Pb16Zr15MoO48 (P1) was studied in r2SCAN meta-GGA, where its formation energy from the elements equals -2.6 eV/atom.

The (0001) surface of PtSe2 (R-3m) was studied in r2SCAN meta-GGA, where its valence band maximum below the vacuum level equals 5.6 eV.

Within r2SCAN meta-GGA, Ba3O (R-3) is found to have a magnetic moment per atom of 0.3 μB per atom.

Ba2CoTeO6 (C2/m) was studied in r²SCAN+U, where its elastic shear modulus equals 59 GPa and its E-modulus equals 151 GPa.

Within HSE06 hybrid DFT, CaFe2O4-type BaLa2O4 is found to have a calculated smallest direct gap of 4.66 eV, a ρ of 6.36 g cm⁻³ and a ΔE vs. competing phases of 3 meV atom⁻¹.

SrBi2Te4 (R-3m) was studied in HSE06+D3, where its formation energy from the elements equals -0.7 eV/atom.

MgMnB2O5 (P-1) was studied in r2SCAN meta-GGA, where its ρ equals 3.37 g cm⁻³, its ΔE vs. competing phases equals 0 meV atom⁻¹ and its atomisation energy per atom equals 6.09 eV/atom.

Within r2SCAN meta-GGA, Ca2Mg2NiAs3 (P63/mmc) is found to have a formation energy from the elements of -1.0 eV/atom.